Calculated properties

## K4Pd2S3O3 (No. 8)
BLYP results
remark: doubtful: it includes the strain energy of another functional's geometry
E_f: -0.79 eV per atom

## Sc3PdGa5 (No. 189)
HISS+SOC results
mean atomic volume: 17.3 Å^3/atom

## Pt4Ni6LiAu (No. 139)
MACE-MPA-0 (machine-learned potential) results
elastic stiffness coefficient c44: 98.50 GPa
Poisson's ratio from the Hill-averaged bulk and shear moduli: 0.307
v_L (polycrystal): 4.370 km/s
transverse elastic wave velocity in the polycrystal: 2.307 km/s
Debye temperature from elastic constants: 323.7 K

## yttrium hafnate (Y2Hf2O7) (No. 12)
MACE-MPA-0 (machine-learned potential) results
mean atomic volume: 16.6 Å^3/atom

## MnFe2Pt (R-3m)
HSE06 hybrid DFT results
remark: not the ground state
calculated E_g: 0.00 eV

## LiNi (No. 166)
PBEsol+DMFT results
largest long-lived d-shell local moment in the paramagnetic state: 0.241 μ_B
instantaneous d-shell moment (maximum over sites): 0.967 μ_B
mass enhancement factor: 2.115

## Ge3S5Se (Cm)
r2SCAN+rVV10 results
lowest optical-branch frequency at the BZ center (negative for an imaginary mode): 74.95 1/cm

## Pb4GeS3Se2 (No. 107), lattice fixed to that of Pb4SnS3Se2
r2SCAN meta-GGA results
nearest-neighbor distance averaged over all atoms: 2.779 angstrom
average of the 6 shortest interatomic distances from the Ge site: 2.992 angstrom